Computed values

Compound, Case, Method, Remark, Vertical emission energy if radiative (electron capture at charge +1) [eV], Vertical photoionization energy (electron release from charge 0) [eV], Vertical emission energy if radiative (hole capture at charge 0) [eV], Vertical photoionization energy (hole release from charge +1) [eV]
wurtzite AlN, "silicon on the aluminum site neighboring an aluminum vacancy, net spin 3 μB at charge +1 and 2 μB at charge 0", r²SCAN, the spin is unsure; such energies were too low in their lab check, 3.71, 4.57, 0.34, 1.19